First-principles data

Na<sub>6</sub>MgTiO<sub>4</sub>(N<sub>3</sub>)<sub>4</sub> in P2/m, monoclinic by r2SCANh -> magnetization M 0.0 μB/atom
Y<sub>3</sub>Ta<sub>5</sub>C<sub>7</sub> in R3m, rhombohedral by DFT-PBE -> magnetization M 0.0 μB/atom
Be2(BO3)(HF2) in R32 by DFT-r2SCAN -> magnetization M 0.0 μB/atom
LaMgBeH7 in Cm by r2SCANh -> magnetization M 0.0 μB/atom
AsSeI in C2/m, monoclinic by r2SCAN+rVV10 -> magnetization M 0.0 μB/atom
LaOF in F-43m by DFT-r2SCAN -> magnetization M 0.0 μB/atom
alpha-Fe2O3 in R-3c by DFT-r2SCAN -> magnetization M 2.0 μB/atom [expt.: saturation moment per atom = 0.002 μB (α (hematite), in a saturating field, along perpendicular to [111], weak ferromagnetic moment of canted antiferromagnet)]
inverse spinel Mg<sub>2</sub>TiO<sub>4</sub> in Imma, orthorhombic by r2SCAN+rVV10 -> magnetization M 0.0 μB/atom
Rb3Mo2Br9 in R3m by r2SCAN+rVV10 -> magnetization M 0.4 μB/atom
WMo<sub>2</sub>B<sub>2</sub> in Cmmm, orthorhombic by DFT-r2SCAN -> magnetization M 0.0 μB/atom
LiBaCuS<sub>2</sub> in I-4m2, tetragonal by DFT-r2SCAN -> magnetization M 0.0 μB/atom
YBe<sub>2</sub>B<sub>2</sub> in I4/mmm, tetragonal by DFT-r2SCAN -> magnetization M 0.0 μB/atom
MoFe2B4 in Immm by DFT-PBE -> magnetization M 0.0 μB/atom
CaYON in P2<sub>1</sub>/c, monoclinic by DFT-PBE -> magnetization M 0.0 μB/atom
K2NiFe(CN)6 in Fm-3m by DFT-r2SCAN (remark: the magnetic order is undecided) -> magnetization M 0.1 μB/atom
W<sub>3</sub>TeSe<sub>5</sub> in Cmc2<sub>1</sub>, orthorhombic by r2SCAN+rVV10 -> magnetization M 0.0 μB/atom
FeSiS in P2<sub>1</sub>/c, monoclinic by DFT-PBE -> magnetization M 0.0 μB/atom
SrMnO<sub>2</sub> in Cmc2<sub>1</sub>, orthorhombic by r2SCAN+U -> magnetization M 0.0 μB/atom
WAsOF<sub>7</sub> in P-1, triclinic by r2SCAN+D4 -> magnetization M 0.0 μB/atom
Ba<sub>2</sub>Sr(O<sub>2</sub>)<sub>3</sub> in P-62m, hexagonal by DFT-r2SCAN -> magnetization M 0.0 μB/atom
LiMnCrO4 in P2/m by r2SCAN+U -> magnetization M 0.0 μB/atom
KAuCl2 in I4/mcm by r2SCAN+rVV10 -> magnetization M 0.0 μB/atom
SrFe<sub>2</sub>Si<sub>2</sub> in I4/mmm, tetragonal by DFT-PBE -> magnetization M 0.0 μB/atom
RhPtGa in Pnma by DFT-r2SCAN -> magnetization M 0.1 μB/atom
PtCuZn in I4mm, tetragonal by DFT-r2SCAN -> magnetization M 0.0 μB/atom
YCo4B4 in P42/nmc by DFT-r2SCAN (remark: the magnetic order is undecided) -> magnetization M 0.0 μB/atom
BeWO<sub>4</sub> in P-1, triclinic by DFT-HSE06 -> magnetization M 0.0 μB/atom
Ag<sub>2</sub>PdBr<sub>6</sub> in R-3, rhombohedral by HSEsol -> magnetization M 0.0 μB/atom
Bi<sub>5</sub>Cu<sub>4</sub>S<sub>10</sub> in C2/m, monoclinic by DFT-PBE -> magnetization M 0.0 μB/atom
LiMnNiGe in F-43m, cubic by DFT-r2SCAN -> magnetization M 1.0 μB/atom
YCo<sub>4</sub>Ni in P6/mmm, hexagonal by DFT-r2SCAN -> magnetization M 1.1 μB/atom
PdTcBr6 in C2/m by r2SCAN+rVV10 -> magnetization M 0.0 μB/atom